Simulation summary

[r2SCAN+D3(BJ)] TiZrSe2Te2, tellurium-site bromine (site 4 of 4) in a sheet, site fraction 1/12: substitution energy = -1.26 eV
[DFT-PBEsol] TlHgKTe (#216): bulk modulus = 23 GPa
[DFT-r2SCAN] Cu2C3S3 (#2), sulfur-site platinum (site 2 of 3), site fraction 1/12: lattice constant a = 3.765 Å, lattice constant b = 8.807 Å, lattice constant c = 8.179 Å, mean distance from the doped site to its nearest neighbour = 2.015 Å, change in volume per atom = -4.100 %
[DFT-HSE06] Cu8Si (#139): calculated band gap = 0.00 eV
[PBEsol+DMFT] cubic trihafnium tetranitride, hafnium-site manganese, 4.17% Mn doping: largest lasting moment of a d shell in the paramagnet = 3.285 μB, largest instantaneous moment of a d shell = 3.505 μB
[rVV10] MoWS2Se2 (#10): volume = 19.9 Å³ per atom
[DFT-HSE06] Cs2N3Cl (#127): calculated band gap = 5.25 eV
[DFT (LDA)] MnCoZn2 (I4/mmm), (100) surface, 5.5 Å film: work function = 4.00 eV
[DFT-PBEsol] MgIn2As2, (10-10) film, about 10 Å thick (on the ordered crystal's own axes), with Al for the outermost In (remark: doubtful): density of states within about 0.2 eV of the Fermi level = 0.594 states/eV per atom
[DFT-r2SCAN] Mo4V (#12), (1 0 0)-oriented surface, slab thickness = 12.6 Å: work function = 4.07 eV
[DFT-HSE06] Pb8Sn2SeS5Te4 (Amm2): calculated band gap = 0.84 eV
[rev-vdW-DF2] Hf4S4Te3Se, freestanding sheet (remark: doubtful: it includes the strain energy of another functional's geometry): energy of mixing from HfSTe and HfSSe as such sheets = 0.846 meV/atom
[DFT-r2SCAN] Ir2Sc3Mg (#123), magnesium-site calcium, site fraction 1/4 (remark: doubtful): lattice constant c = 12.15 Å
[DFT-HSE06] Mg2BaGe2 (#139), (1 0 0)-oriented surface, slab thickness = 6.9 Å: calculated band gap = 0.00 eV
[DFT (LDA)] GaB2As2Sb (Imm2) (remark: doubtful: it includes the strain energy of another functional's geometry): formation energy = 0.16 eV per atom
[DFT-PBEsol] CuWTa2 (#123), (1 1 0)-oriented surface, slab thickness = 6.9 Å: work function = 4.82 eV
[DFT-r2SCAN] Pb4GeTe5 (C2/m), neutral Te vacancy (site 2 of 3), 30-atom cell, from the pure elements: formation energy = 2.25 eV
[PET-MAD-S 1.6 (machine-learned potential)] LaCsSTe (#160), (11-20)-oriented surface, slab thickness = 4.5 Å: surface energy = 0.39 J/m²
[DFT-r2SCAN] L12 AuCu3 (Pm-3m): density of states within about 0.4 eV of the Fermi level = 0.275 states/eV per atom
[DFT-PBEsol] Cu3Au2Pt (#12): density of states within about 0.4 eV of the Fermi level = 0.312 states/eV per atom
[DFT-HSE06] ruthenium monohydride (#225), ruthenium-site titanium, site fraction 1/16: substitution energy = -2.70 eV
[DFT-r2SCAN] WTa3C3 (#160), (11-20)-oriented surface, slab thickness = 7.7 Å: mean distance to the nearest neighbour = 2.104 Å, distance between the film's outermost nuclei = 6.205 Å, shortest distance between two atoms = 2.015 Å
[DFT-HSE06] Hg2Sn4S3Te3 (#6): mean distance from S to its 4 nearest neighbours = 2.780 Å
[DFT-HSE06] Cu3NiSc4 (#123), neutral nickel vacancy, cell size N_atoms = 32: density of states within about 0.4 eV of the Fermi level = 0.560 states/eV per atom